Computed values

1. tetragonal SrC2, (110)-oriented surface, 8.7 Å thin film: r2SCAN CBM depth below vacuum 2.7 eV
2. Sn3GeSi2N8 in Pm: PBEsol formation energy from the elements -0.1 eV atom⁻¹
3. TiZrN2 in No. 166, (11-20)-oriented surface, 9.3 Å thin film: PBE E_vac − EF 2.7 eV
4. rock-salt ZrN in Fm-3m, (001) surface, 4.6 Å film: r2SCAN average nearest-neighbor distance ⟨dNN⟩ 2.231 Å, film thickness (nucleus to nucleus) 2.325 Å, closest atom–atom distance 2.231 Å
5. LuYSe2F2 in No. 166: PBE lattice constant a 4.037 Å, lattice constant c 26.74 Å
6. PbHgNa2Li4 in No. 123, neutral Na_Pb, 32-atom supercell, elemental reference states: PET-OMat-S (machine-learned potential) E_f 1.4 eV
7. In3GaTe2Se2 in P3m1, neutral Te-on-Se antisite (site 1 of 2), 32-atom cell, from the pure elements: SevenNet-l3i5+D3(BJ) (machine-learned potential) E_f 0.4 eV
8. PdIrGe in No. 129, Si_Ge, 1 out of 8: optB88-vdW density of states within about 0.4 eV of the Fermi energy 0.642 states/eV per atom
9. HgPSe3 in No. 15, atomically thin sheet, 1 monolayer: HSE06@PBE calculated band gap Eg 2.2 eV
10. Ag2GeS3 in Cmc21, (100) surface, 11.7 Å film: SevenNet-l3i5 (machine-learned potential) surface energy σ 0.1 J/m²
11. CdHgS2 in P-4m2: PBE excess enthalpy over a mechanical mixture of F-43m HgS and F-43m CdS 3.173 meV per atom, VRH shear modulus G 16.34 GPa, polycrystalline Young's modulus (Hill) 45.08 GPa, polycrystalline transverse sound velocity 1.646 km/s, Debye characteristic temperature from elastic data 186.8 K
12. Mg2Zn2S3Se in P3m1: r2SCAN lattice constant a 3.958 Å, lattice constant c 12.92 Å, ρ 3.359 g/cm³, average nearest-neighbor distance ⟨dNN⟩ 2.398 Å, closest atom–atom distance 2.333 Å
13. Pt2GeSi in No. 26: PET-MAD-S 1.6 (machine-learned potential) volume 16 A^3/atom
14. Fe2Co4InAl in R-3m: r2SCAN largest local spin magnetic moment μ_spin 2.951 Bohr magnetons
15. BiSb3Se4Te2, neutral Bi_Se (site 2 of 4) in a sheet, 20-atom host supercell: r2SCAN net spin magnetisation per cell 1 Bohr magnetons, largest local spin magnetic moment μ_spin 0.169 Bohr magnetons
16. FeNi2 in I4/mmm, (110) surface, 7.1 Å film: PBE magnetic moment 1.4 μB per atom